tetragonal HfZrAg2 (P4mm) by v2-sregTM → electronic density of states near the Fermi level (within about 0.2 eV) 0.558 states/eV per atom, average band velocity magnitude at EF 4.536 10⁵ m/s
tetragonal Pt4Ni3Ga (I4/mmm) by PBEsol → elastic tensor component C13 202.6 GPa, elastic tensor component C33 301.4 GPa, elastic tensor component C44 114.2 GPa, maximum local spin moment 0.636 μB, Hill-averaged Poisson ratio 0.334, vL (polycrystal) 4.740 km/s
tetragonal Mn2Pd12BiSb (I4/mmm) by PET-OMat-S (machine-learned potential) → VRH shear modulus G 46.65 GPa, E_Hill 125.7 GPa, maximum zone-centre phonon frequency ω_max of the modelled cell 202.5 cm-1, mixing energy relative to MnPd6Bi and MnPd6Sb in the P4/mmm structure 2.083 meV/atom, Hill-averaged Poisson ratio 0.348, vL (polycrystal) 4.248 km/s
hexagonal Hf4ZnN3 (P63/mmc), carbon at the nitrogen position (C_N) (site 2 of 2), 1/18 substitution by r2SCAN → electronic density of states near the Fermi level (within about 0.4 eV) 0.328 states/eV per atom
monoclinic TiSn2TaSe8 (C2/m), neutral missing selenium atom (v_Se) (site 1 of 4), supercell size: 24 atoms by r2SCAN+D3(BJ) → mean outward relaxation of the nearest neighbours around the defect -0.016 Å, maximum host-atom displacement 0.589 Å
rhombohedral MoB2, ruthenium at the molybdenum position (Ru_Mo), 1/8 substitution by PBEsol → electronic density of states near the Fermi level (within about 0.4 eV) 0.282 states/eV per atom
monoclinic HfMoSb4 (Cm), (010) facet, film thickness 5.4 Å by PET-MAD-S 1.6 (machine-learned potential) → γ_surf 1.15 J/m²
LaCu3Ge2 (P63/mmc), Ga substituting for Ge, 1 in 12 by PBEsol → ΔE_sub 0.14 eV
orthorhombic Ca2AgGa3Al4 (C222) by r2SCAN+SOC → electronic density of states near the Fermi level (within about 0.4 eV) 0.254 states/eV per atom
orthorhombic LiTiAlGa (Pmm2) by HSE06 → calculated bandgap energy 0.00 eV
tetragonal La9ScSn2 (P4/mmm), neutral lanthanum self-interstitial (La_i), pure-element reservoirs, 24-atom supercell by PET-MAD-S 1.6 (machine-learned potential) → formation enthalpy 0.71 eV
tetragonal Ca2LaCu (P4mm), (110) facet, film thickness 5.1 Å by LDA → electronic density of states near the Fermi level (within about 0.2 eV) 0.993 states/eV per atom
cubic IrNiSi (F-43m), gallium at the silicon position (Ga_Si), 1/8 substitution by r2SCAN+SOC → electronic density of states near the Fermi level (within about 0.4 eV) 0.458 states/eV per atom
orthorhombic CdZnO2 (Pna21), (100) facet, film thickness 5.9 Å by optPBE-vdW (remark: doubtful: it includes the strain energy of another functional's geometry) → γ_surf 0.94 J/m²
hexagonal SrCd6Zn4 (P-6m2) by vdW-DF-C09 → calculated bandgap energy 0.00 eV
Li4SiGeS6 (Cm) by PBEsol → strong-absorption edge at α = 10 × 10⁴ cm⁻¹ 3.604 eV, R(589 nm) 18.37 %, RI at 589 nm 2.498, imaginary part of the refractive index at 589 nm 0.057, RI at 193 nm 2.379, imaginary part of the refractive index at 193 nm 1.544